Computed values

* La2PdAl4Ge2 (I4/mmm): r²SCAN magnetic moment per atom 0.00 Bohr magnetons per atom
* CuYBaS3 (Cmcm): HSE06 computed E_gap 2.11 eV
* NbSnO4(10-1) (Cm): r²SCAN specific surface energy 0.61 J m-2
* MnBaTeO6 (P312): Boltzmann equation in r2SCAN fraction of the phonon thermal conductivity carried by interband tunneling at 300 K (r2SCAN BTE) 1.82 %, mean phonon Γ/ω at 300 K (r2SCAN BTE) 0.90 %